Calculated properties

4H-silicon carbide, vanadium replacing Si paired with Cl replacing C, 4H polytype, charge +2, spin 1, on the quasi-cubic site of C and the quasi-cubic site of Si, about C3v symmetry, nucleus: Si with 4 C at 1.85 to 1.93 Å, 2.68 Å from the atom with the most spin, mean of 3 alike by HSE06 hybrid DFT (remark: the isotropic part lacks core polarization) -> Si-29 contact hyperfine constant -16.7 MHz, silicon-29 dipolar hyperfine coupling constant (A∥ − A_iso)/2 -0.79 MHz
silicon-I, O at an interstitial site paired with a Se substitutional, charge +1, spin 1/2, about Cs symmetry, nucleus: Si with 4 Si at 2.35 to 2.36 Å, 5.83 Å from the atom with the most spin, mean of 2 alike by r2SCAN on HSE06 geometries (remark: probably depends on the cell's size; the isotropic part lacks core polarization) -> Si-29 contact hyperfine constant -18.4 MHz, silicon-29 dipolar hyperfine coupling constant (A∥ − A_iso)/2 -0.63 MHz